## KSCN (Pbcm)
r²SCAN+rVV10 results
total magnetic moment per atom: 0.00 μB per atom

## DyLuCu2O4 (P2/m)
optB86b-vdW results
remark: 4f moments left out
total magnetic moment per atom: 0.00 μB per atom

## V$_{3}$NiY$_{4}$O$_{16}$ (C222, #21)
r²SCAN+U results
average volume per atom: 13.3 Å³/atom

## Sc$_{6}$GeSe$_{5}$ (C2/m, #12)
DFT-r2SCAN results
formation energy from the elements: -1.72 eV per atom

## Sn$_{8}$CuSrBa$_{6}$O$_{24}$ (Cm, #8)
r²SCANh results
remark: the magnetic order is undecided
largest atomic magnetic moment: 0.67 μ_B
magnetisation μ$_{0M}$: 0.02 T
energy of the lowest non-ferromagnetic order relative to the ferromagnetic state: 0.0 meV per magnetic atom

## alpha-germanium telluride(01$\bar{1}$5) slab
r²SCAN+rVV10 results
surface formation energy: 0.38 J/m²

## ScBiTeO$_{6}$ (P$\bar{3}$1c, #163), ion: O, by: vacancy, directions: 1
r²SCAN (on a learned potential's structures, which DFT didn't relax again where its forces were small, with any size correction from that potential's own relaxations) results
migration energy for vacancy-mediated O diffusion along the most favorable pathway: 1.75 eV

## Ta$_{2}$Zn$_{4}$O$_{9}$ (Pbcn, #60)
r²SCAN+U, scaled to measurement results
Mn²⁺ emission energy (r2SCAN+U): 1.71 eV